First-principles data

vdW-DF-cx gives the (112) surface of Ruddlesden–Popper Cs2SnI2Cl2 (I4/mmm) a specific surface energy of 0.2 J m-2.

r2SCAN predicts that triclinic LiMo6S8 (P1) has an average volume per atom of 18 A^3/atom.

r2SCAN gives monoclinic indium antimonate (InSbO4) (P2/c) an average volume per atom of 12 A^3/atom.

an optimally tuned hybrid (PBE-based) predicts that monoclinic SrSn3S4 (Cm) has a tuned short-range Hartree–Fock exchange fraction of 27.0 % and a spread of the WF selected for tuning of 2.17 Å².

r²SCAN+rVV10 predicts that rhombohedral NaBaI3 (R-3) has a D_calc of 3.99 g cm⁻³, an energy relative to competing phases of 80 meV atom⁻¹ and a cohesive energy (E_coh) of 3.31 eV per atom.

PBEsol gives GaInAs2 on Ga3InAs4 at −1% strain, anion first, with Si–Si pairs an abs(ε_barrier) of 2.80 %.

r²SCAN+U, harmonic gives rhombohedral PbV2O7 (R-3) a lowest optical phonon frequency at Γ from r2SCAN+U (negative if imaginary) of 105 cm⁻¹, a r2SCAN+U maximum zone-center phonon frequency without the nonanalytic correction of 955 cm⁻¹, a lowest phonon frequency at cell-doubling wave vectors (r2SCAN+U, negative if imaginary) of 25 cm⁻¹, a frequency of the most unstable phonon mode from r²SCAN+U (negative, or 0 if all modes are stable) of 0 cm⁻¹, an upper limit of the r²SCAN+U phonon spectrum of 1026 cm⁻¹ and a r²SCAN+U mean phonon frequency ⟨ω⟩ of 386 cm⁻¹.

r2SCAN predicts that interstitial H in Hf3PtGa5 (P-62m) has a single-atom hydrogen binding energy in the host of -0.65 eV, a ΔV on adding one H atom of 3.0 Å³ and a net spin moment change of the simulation cell after inserting one hydrogen atom of 0.00 μ_B.

PBE predicts that tetragonal VMo (P4/nmm) has a calculated E_gap of 0.0 eV.

RPBE predicts that Pt/Rh(111) at +1% strain, 150 °C, 10000 Pa (remark: counted from water less hydrogen) has a ΔE(O*) of 1.95 eV.

HSE06+D3 predicts that tetragonal PbHfSnO6 (P4_2nm) has a magnetic moment of 0.0 Bohr magnetons per atom.

r2SCAN predicts that rhombohedral sodium hexafluoroniobate (NaNbF6) (R-3) has a D_calc of 2.72 g cm⁻³.

r²SCAN+rVV10 predicts that Ac2O2Te (I4/mmm) has an average volume per atom of 24 A^3/atom.

r²SCAN+rVV10 predicts that rhombohedral lanthanum aluminate has a D_calc of 6.57 g cm⁻³, an energy relative to competing phases of -102 meV atom⁻¹ and a cohesive energy (E_coh) of 6.99 eV per atom. Measurements on it find a density of 6.51 g/cm³ (pseudocubic perovskite, single crystal, 298 K).

r²SCAN+rVV10 predicts that monoclinic CsInZr2O6 (C2/m) has a formation energy of -3.0 eV per atom.

r²SCAN+rVV10 gives orthorhombic RbGe2F5 (Ima2) a D_calc of 3.52 g cm⁻³, an energy relative to competing phases of 113 meV atom⁻¹ and a cohesive energy (E_coh) of 4.11 eV per atom.

Our DFT code (r²SCAN) predicts that GaN doped to 10^17 cm⁻³ with zinc and grown at 980 °C with the anion chemical potential a fraction 0.8 of the way from the anion-poor to the anion-rich limit has a Fermi energy ε_F at a temperature of 300 K of 0.225 eV.

r2SCAN gives tetragonal NiCuAl2 (P4/mmm) an average volume per atom of 12 A^3/atom.

r2SCAN predicts that Er4ReHO3(C2O4)2(HPO3)3·8H2O (P1) has a formation energy of -1.7 eV per atom.

r2SCAN predicts that hexagonal Ca2Pt (P-62m) has a magnetic moment of 0.0 Bohr magnetons per atom.

VASP (PBE) predicts that Sb in Si(001) at +1.5% strain under Br at Δμ = −0.45 eV has a surface formation energy of 0.730 J m-2, a threshold chemical potential for clearing of -0.963 eV, a mean surface stress of -0.0502 N/m, a distance in chemical potential to a phase boundary of 0.47 eV and a segregation energy ΔE_seg of -1.46 eV.

r2SCAN predicts that cubic CaRhSi (P2_13) has a formation energy of -0.8 eV per atom.

r²SCAN+rVV10 gives Rh3Si2Te4 (P21/c) a D_calc of 7.82 g cm⁻³, an energy relative to competing phases of 47 meV atom⁻¹, a cohesive energy (E_coh) of 4.62 eV per atom and a DOS(E_F) of 0.49 per eV per atom.

PBE gives H in Cu with 100 ppm Ti at 290 °C an energy barrier to migration of 0.355 eV and a trap-site binding energy of 0.177 eV.

r2SCAN gives monoclinic Hf2Te (C2/m) a D_calc of 11.15 g cm⁻³, an energy relative to competing phases of 18 meV atom⁻¹, a cohesive energy (E_coh) of 5.56 eV per atom and a DOS(E_F) of 0.59 per eV per atom.

PBE predicts that a hexagonal AcRu2(0001) slab (P6_3/mmc) has an E_vac − E_F of 2.4 eV.

r²SCAN+rVV10 predicts that Sc4C2PI (P-6m2) has a magnetic moment of 0.0 Bohr magnetons per atom.

RPBE gives Os(0001) at +2% strain, 38 °C, 100 Pa a minimum exchange energy with the second layer of 0.00 eV and an E_a(OH + H) of 0.86 eV.

PBE predicts that the (11-20) surface plane of hexagonal yttrium disilicide (YSi2) (P6/mmm) has an E_vac − E_F of 3.8 eV. Measurements on YSi2 (phase not stated) find a work function of 3 eV.

r²SCAN+rVV10 predicts that trigonal LiCrS2 (P-3m1) has a max. atomic moment of 2.67 μ_B, a spontaneous magnetization of 0.00 T and an E(lowest non-FM order) − E(FM) of -14 meV per magnetic atom. As measured, it has an ordered moment of 2.26 μB (for Cr, powder neutron diffraction).

r2SCAN predicts that the (010) surface of LiSi2N3 (Cmc21) has a specific surface energy of 2.1 J m-2.

r2SCAN predicts that orthorhombic AcRhSb (Pnma) has a calculated E_gap of 0.0 eV.